Computed values

Within a learned potential, on a structure that it relaxed and DFT didn't, orthorhombic Zr2MgN3 (#62) (partner: Au(111), face: (0 1 0)) is found to have an interfacial work of adhesion to (111)-oriented gold, with both relaxation and energies from an ML potential rather than DFT of 1.61 J/m2, a Wad/W_coh with Au(111) (MLIP energies and geometry, not DFT-relaxed) of 0.58 and an interface energy with Au(111) from a machine-learned potential (structure relaxed with that potential, not DFT) of 1.47 J/m2.